Computed values

TiPt₁₂Sn₃ (#123), neutral Pt vacancy (site 4 of 5), 32 atoms per supercell; r2SCAN+SOC; N(E) within ~0.4 eV of EF: 0.332 states/eV per atom
Ti₄AlGeN₂ (#187), (112̄0)-oriented surface, 7.4 Å thick; r2SCAN; specific surface energy: 2.17 J m⁻²
InGeO₃ (#162); SevenNet-0 (machine-learned potential); C44: 16.88 GPa; νH: 0.339; polycrystalline longitudinal elastic wave velocity vl: 4.881 km s⁻¹; S-wave velocity of the polycrystalline material: 2.409 km s⁻¹; Debye temperature derived from elastic moduli: 324.1 K
Sc₂FeRuCo₄C₂ (#139); r2SCAN+SOC; calculated band-gap energy: 0.00 eV
Ti₃SiO₈ (#8), neutral Ti interstitial, 36 atoms per supercell; HSEsol; calculated max. energy gap near EF: 2.881 eV; calculated energy of the lowest unoccupied state relative to the highest occupied state: 0.528 eV; net magnetic moment of the simulation cell (spin only): 2 μB; max. atomic spin moment ms: 1.026 μB
YHBrI (#186), substitutional S impurity at the Br site, site fraction 1/8; r2SCAN+D3(BJ) (remark: doubtful: the moment doesn't fit the electron count, so bands are partly filled on this k-mesh); net magnetic moment of the simulation cell (spin only): 0.889 μB; max. atomic spin moment ms: 0.235 μB
Sc₂AuAg₃ (#99), substitutional Mg impurity at the Sc site (next to 9 Ag and 1 Au), site fraction 1/8; PBEsol; N(E) within ~0.4 eV of EF: 0.426 states/eV per atom
Nb₂Fe (#140), (1 0 0)-oriented surface, 12.0 Å thick; r2SCAN; calculated band-gap energy: 0.00 eV
cubic dimagnesium germanide, (1 1 0)-oriented surface, 13.5 Å thick; LDA; EA: 3.67 eV
A15 V₃Ir; rev-vdW-DF2; N(E) within ~0.4 eV of EF: 0.832 states/eV per atom
NaMg₂AlS₄ (#121); vdW-DF2; electron effective mass: 0.27 m₀
Ca₃MgC₆ (#6); Hartree-Fock; compression modulus: 65 GPa
AlBNP (#156), (112̄0)-oriented surface, 6.3 Å thick; HSE06; mean distance to the closest neighbouring atom: 1.689 angstrom; film thickness t from the outermost nuclear positions: 5.275 angstrom; shortest interatomic distance d_min: 1.408 angstrom
ZrSSe (P3m1); r2SCAN+D3(BJ); lattice constant a: 3.728 angstrom; lattice parameter c: 24.05 angstrom
Ta₈Ag (#139); r2SCAN; lattice constant a: 9.699 angstrom; lattice parameter c: 3.434 angstrom
KBa₃Ru₂O₉ (#164), substitutional S impurity at the O site (5-fold site), site fraction 1/18; MACE-MPA-0 (machine-learned potential) (remark: not the ground state); ΔE_sub: 1.93 eV